Computed values

Formula & System & Functional & Remark & E$_{form}$, charge state -1 [eV] \\
\hline
interstitial Cl in amorphous In-Ga-O with an In/Ga atomic ratio of 1/2 & for E$_F$ at the CB minimum and ½Cl$_2$ as the reservoir, at the position where Cl settles at charge -1 as chloride, with bond distances of 2.62 Å to Ga and of 2.81 and 2.83 Å to In & HSE06 & a learned potential made the glass; not checked against measurements; one site in one model & -0.68 \\